Ru(0001)-p(2×2)-O (θ = 1/4, hcp sites), surface Ru atom (bonded to H and 9 Ru; 1.2 Å below the adsorbate-free surface's top heavy atom) beside intact adsorbed SiHMe3, coverage 0.99 per nm² / r2SCAN on r2SCAN+rVV10 geometries (remark: at best metastable, as a reacted form is lower) / Bader charge of Ru (ground state) 0.03 e / Bader charge of Ru (with the core hole, counting its charge) -0.27 e